{"formula": "c-boron nitride", "case": "point defect Va_B, charge -2, spin 1/2, about C3v symmetry, nucleus: B with 4 N at 1.52 to 1.59 Å, 1.52 Å from the atom with the most spin, mean of 3 alike", "xc": "DD-PBE0 on HSE06 geometries", "isotropic ¹¹B hyperfine coupling constant [MHz]": -18.7, "axial part b of the boron-11 hyperfine tensor (where A∥ = a + 2b) [MHz]": 2.93, "¹¹B quadrupolar coupling constant CQ [MHz]": 0.53, "Voronoi atomic spin population ρ [electrons]": -0.006}